DFT results

Crystal	Symmetry	System	Method	Remark	Result
single Ni atom adsorbed on a free-standing buckled antimonene monolayer	-	-	hybrid DFT (HSE06)	such sites, shapes and spins missed their lab check	total magnetic moment (spin only) in charge state +1 1 μ_B; nearest-neighbour Ni–Sb distance in charge state +1 2.56 Å; q_Bader(Ni), charge state +1 -0.11 e; total magnetic moment (spin only) in charge state 0 0.0 μ_B; nearest-neighbour Ni–Sb distance in charge state 0 2.58 Å; q_Bader(Ni), charge state 0 -0.26 e
AlAs	No. 216	under uniaxial tension along [210], all other stress components relaxed	DFT (r2SCAN)	-	Al-As bond length (most elongated bond of this type) under a tensile strain of 27.5% 2.744 Å; Al-As bond length (most elongated bond of this type) under a tensile strain of 30% 2.772 Å
amorphous phase of As2Se3	-	one He atom	PBE0-D3(BJ) on r²SCAN+rVV10 geometries	not checked against measurements; a learned potential made the glass	incorporation energy at the lowest-energy site (relative to the isolated gas species, negative if bound, median of 5 supercells) 0.00 eV
solid Sc(C12H19N2)(C5H5)2 (C12H19N2 has SMILES CC(C)N=C([N-]C(C)C)C1=CC=CC1)	-	hypothetical molecular crystal isostructural with its yttrium counterpart, space group P21/c, 4 formula units per primitive cell	r²SCAN+rVV10//rev-vdW-DF2	the same calculation in rev-vdW-DF2 missed its lab check on differences between like compounds	sublimation energy excluding zero-point and thermal contributions 139.9 kJ/mol; enthalpy of sublimation at 298 K, estimated as the static sublimation energy minus 2RT 134.9 kJ/mol
antiparallel bilayer of Bi2SeTe2 midway between AbCaB CbAcB and AbCaB AcBaC stacking	-	registry given bottom first, anions in caps	optB86b-vdW	not checked against measurements; sensitive to the choice of valence shells	energy relative to AbCaB CbAcB stacking 30.94 meV per unit cell; interlayer separation measured between the facing planes of atoms 3.159 Å
B diffusion along the Rh(111)/Si-terminated 3C-SiC(111) coincidence interface	-	lattices matched 4:3 by surface cells, in-plane rotation 30°, SiC lattice strained to fit by 0.7% and 0.7%	DFT (PBEsol)	the same calculation in r2SCAN missed its lab check; an idealized interface	energy change on segregation from the lowest-energy site in bulk Rh (negative if energetically favourable) -0.27 eV
AlCpI2 adsorbed on Al-terminated D023-ZrAl3(110)	-	-	detailed balance with unit sticking on optB88-vdW//rev-vdW-DF2	the same calculation in rev-vdW-DF2 missed its lab check on binding energies; some starts fell apart, so it may be short-lived	desorption rate constant at 200 °C, log10(k/s⁻¹) -8.0; desorption rate constant at 300 °C, log10(k/s⁻¹) -3.5; desorption rate constant at 400 °C, log10(k/s⁻¹) -0.4
bare Si(100), with buckled dimers (p(2×2))	-	-	r²SCAN+rVV10	a thin slab's edges, which may be those of its other face	valence band maximum relative to the vacuum level -5.36 eV
HfZrO4	No. 7	vacancy-lanthanum pair (VO–LaHf), polar orthorhombic phase, Hf and Zr in alternate (001) planes, charge -3, on the O site with 2 Hf at 2.04 to 2.13 Å and 1 Zr at 2.17 Å, atom: Zr with 6 O at 2.07 to 2.58 Å, 2.0 Å from the defect	PBEsol ΔSCF on r²SCAN geometries	such values missed their lab check, which had only other elements; less sure, as charge may have moved towards the hole	Zr 3d binding energy shift with respect to the pristine bulk -2.17 eV
reaction Ru(EtCp)2* → Ru(cyclo[C(CH2CH3)CCHCHCH])(EtCp)* + H* on Ru(10-15) precovered with 5.9 O per nm²	-	supercell area of 1.69 nm²	harmonic transition-state theory on rev-vdW-DF2	this method missed its lab check on clean surfaces' barriers; the layer rearranges into a higher form than its reference, and a lower one may exist; the search may have missed a lower arrangement of the layer; may be too fast, as any rise to the separated fragments isn't counted	log10 of the reactive sticking coefficient at 300 °C, neglecting site blocking by the layer 0.0
α-Al2O3	No. 167	hafnium-calcium pair (HfAl–CaAl), charge +2, spin 1, about C1 symmetry, nucleus: Al with 6 O at 1.79 to 2.20 Å, 2.2 Å from the atom with the most spin	r²SCAN on HSE06 geometries	the isotropic part lacks core polarization	isotropic ²⁷Al HFCC -8.71 MHz; ²⁷Al anisotropic hyperfine constant b (A∥ = a + 2b) 0.16 MHz
second intermediate in the aqueous oxidation of the Si-Si bond of Si(OH)3-SiH2PH2 (a cluster model of phosphorus-doped silicon) by H2O2	-	3 further explicit waters, etchant at 1 mol/L, multistep oxidation; at this point: adduct	B3LYP-D4/C-PCM	-	Si–Si(leaving group) distance 2.351 Å